Ruddlesden-Popper Ba₂ZrO₄ (#139), substitutional Pb on the Zr site (Pb_Zr), 1 out of 5 / optB86b-vdW / theoretical largest energy gap near the Fermi level: 3.034 eV / theoretical energy gap between occupied and unoccupied states: 3.034 eV
(101̄0) La₃IrPd₂Sn₃ surface (#189), 13.1-Å-thick slab / DFT (r2SCAN) / average nearest-neighbor distance: 2.878 Å / separation of the film's two opposite outermost atomic planes: 11.71 Å / separation of the closest pair of atoms: 2.770 Å
Ba₂AlBiO₆ (#225) / DFT (PBEsol) / longitudinal wave speed cL in a polycrystal: 5.893 km/s / vt (polycrystal): 3.475 km/s / Debye temperature derived from elastic moduli: 483.6 K
Ta₂Nb₄C₃N₃ (#164), substitutional S on the N site (S_N) (next to 6 Ta), 1 out of 12 / AM05 / density of states N(E) averaged over approximately EF ± 0.4 eV: 0.330 states/eV per atom